Computed values

TiW2MoS2Se6 (space group Pmm2, No. 25)
functional: vdW-DF-cx
remark: doubtful: it includes the strain energy of another functional's geometry
energy of mixing from W3MoS2Se6 and Ti3MoS2Se6 in the Pmm2 structure: 24.57 meV/atom